Simulation summary

HfO<sub>2</sub>(-111) (monoclinic, clean surface), Pt atom (bonded to 8 C) of intact adsorbed Pt(MeCp)Me3, 0.76 nm⁻² coverage by r2SCAN ΔSCF on r2SCAN+rVV10 geometries (remark: not checked against measurements; less sure for a transition metal in a compound) -> core-level Pt 4f7/2 binding-energy shift (relative to Pt bonded to 8 C in gaseous Pt(MeCp)Me3) 0.07 eV, initial-state part of the Pt 4f7/2 shift (relative to Pt bonded to 8 C in gaseous Pt(MeCp)Me3) 1.08 eV, final-state (screening) part of the Pt 4f7/2 shift (relative to Pt bonded to 8 C in gaseous Pt(MeCp)Me3) -1.01 eV
hydroxylated monoclinic ZrO2(-111), with 4.5 bridging OH per nm², Pt atom (bonded to 8 C) of intact adsorbed Pt(MeCp)Me3, coverage 0.75 per nm² by PBEsol ΔSCF on r2SCAN+rVV10 geometries (remark: not checked against measurements; less sure for a transition metal in a compound) -> core-level Pt 4f7/2 binding-energy shift (relative to Pt bonded to 8 C in gaseous Pt(MeCp)Me3) -0.68 eV
hydroxylated α-Al<sub>2</sub>O<sub>3</sub>(0001) surface with 15.3 bridging OH groups per nm², Pt atom (in a molecule with no bond to the surface; bonded to 8 C) of intact adsorbed Pt(MeCp)Me3, 0.73 nm⁻² coverage by PBEsol ΔSCF on r2SCAN+rVV10 geometries (remark: not checked against measurements; less sure for a transition metal in a compound) -> core-level Pt 4f7/2 binding-energy shift (relative to Pt bonded to 8 C in gaseous Pt(MeCp)Me3) -0.76 eV